First-principles data

formula & symmetry & case & experiment & theory & remark & result \\
\hline
TiSnPtSe$_{6}$ & P312, no. 149 & - & - & r2SCAN+rVV10 & - & calculated smallest direct gap 0.535 eV \\
Mg$_{4}$NiAu$_{2}$ & R$\bar{3}$m, no. 166 & - & - & DFT-PBEsol & - & C33 117.6 GPa; C44 30.63 GPa; VRH Poisson's ratio 0.329; v$_{L}$ (polycrystal) 4.000 km s⁻¹; polycrystalline transverse sound velocity 2.018 km s⁻¹; θ$_{D}$ from elastic constants 257.8 K \\
(100) BaCoSi$_{2}$ surface & Pmmn, no. 59 & 5.8 Å thick & - & DFT-PBEsol & - & density of states within about 0.2 eV of the Fermi energy 0.779 states/eV per atom \\
Mg$_{2}$Ni$_{3}$As & R$\bar{3}$m, no. 166 & copper atom occupying a nickel lattice site (Cu$_\text{Ni}$), substitution level 1/12 & - & AM05 & doubtful: it includes the strain energy of another functional's geometry & substitution energy E$_{sub}$ 0.52 eV \\
Cu$_{2}$GeSTe$_{2}$ & Cm, no. 8 & - & - & DFT-HSE06 & - & calculated E$_{gap}$ 0.00 eV \\
MgCd$_{4}$S$_{2}$Se$_{3}$ & Cm, no. 8 & zinc atom occupying a cadmium lattice site (Zn$_\text{Cd}$) (site 2 of 4), substitution level 1/12 & - & PET-OMAD-S (machine-learned potential) & - & substitution energy E$_{sub}$ -0.15 eV \\
Hg4SSe2Te & P1 & neutral Hg vacancy (next to 1 S, 1 Se and 2 Te), 32-atom cell, from the pure elements & - & MS1 & doubtful: it includes the strain energy of another functional's geometry & formation energy 1.75 eV \\
MnFeAl$_{2}$ & I$\bar{4}$m2, no. 119 & germanium atom occupying an aluminum lattice site (Ge$_\text{Al}$) (site 2 of 2), substitution level 1/18 & - & DFT-r2SCAN & - & substitution energy E$_{sub}$ 0.53 eV \\
GaAl$_{2}$B$_{3}$N$_{6}$ & Pm, no. 6 & neutral boron on the aluminum site (B$_\text{Al}$) (site 1 of 2), 24-atom supercell, referenced to the pure elements & - & DFT-PBEsol & - & formation energy 0.82 eV \\
Ca$_{4}$InSb & P4/mmm, no. 123 & neutral antimony on the calcium site (Sb$_\text{Ca}$), 24 atoms/cell & - & TM & - & density of states within about 0.4 eV of the Fermi energy 0.463 states/eV per atom \\
(100) Na$_{2}$InGaSe$_{4}$ surface & I$\bar{4}$, no. 82 & 10.1 Å thick & - & HSEsol & - & calculated E$_{gap}$ 2.39 eV \\
MgCdTe$_{2}$ & P4/mmm, no. 123 & - & - & DFT-PBEsol & - & average volume per atom 26.5 Å3/atom \\
Y2Ge3 & Immm & (001) surface, 8.3 Å film & - & DFT-r2SCAN & - & density of states within about 0.2 eV of the Fermi energy 0.565 states/eV per atom \\
(110) Zr$_{4}$AgZn surface & P4/mmm, no. 123 & 9.2 Å thick & - & DFT-r2SCAN & - & average nearest-neighbor distance ⟨d$_{NN}$⟩ 2.887 Å; slab thickness d between the centres of the outermost atoms 7.504 Å; minimum nearest-neighbour distance 2.839 Å \\
CuAlTe2 & Pm & - & - & r2SCAN+D3(BJ) & - & mean spacing of neighbouring layers 6.274 Å \\
PdZnIn4 & P4/mmm & (101) surface, 11.1 Å film & - & DFT-r2SCAN & - & electron work function 4.16 eV \\
K$_{3}$WO$_{3}$F$_{3}$ & R3, no. 146 & - & K3WO3F3 (phase not stated): band gap 4.3 eV (single crystal, inter-band transition energy) & vdW-DF-C09 & - & calculated max. energy gap near E$_{F}$ 4.554 eV; calculated energy gap between occupied and unoccupied states 4.554 eV \\
(100) CaPdAgSi$_{2}$ surface & I$\bar{4}$m2, no. 119 & 8.4 Å thick & - & DFT (LDA) & - & electron work function 3.92 eV \\
TaNb2Si2 & P4/mbm & - & - & DFT-HSE06 & - & density of states within about 0.4 eV of the Fermi energy 0.430 states/eV per atom \\
Sc4Ag2CuAl & R-3m & - & - & PET-OMat-S (machine-learned potential) & - & enthalpy of formation -0.32 eV/atom \\
BiSAt & P2$_{1}$/m, no. 11 & tellurium atom occupying an astatine lattice site (Te$_\text{At}$), substitution level 1/8 & - & DFT (LDA) & doubtful & net spin magnetization integrated over the cell 0.001 Bohr magnetons; maximum site-projected spin moment 0.000 Bohr magnetons \\
Hf$_{3}$TiSe$_{8}$ & P2/m, no. 10 & arsenic atom occupying a selenium lattice site (As$_\text{Se}$) (site 3 of 4), 6.25% As-doped & - & r2SCAN+D3(BJ) & - & lattice parameter a 8.847 Å; cell parameter along the b axis 3.694 Å; unit-cell parameter c 8.823 Å; average distance from the dopant site to its 3 nearest neighbors 2.639 Å; lattice volume change on a per-atom basis -1.784 % \\
TiRh4Al5 & P4/mmm & (110) surface, 4.2 Å film & - & DFT-r2SCAN & - & electron work function 4.63 eV \\
B$_{2}$S$_{2}$O$_{9}$ & C2, no. 5 & sheet, number of layers: 1 & - & DFT (LDA) & - & IP 9.30 eV \\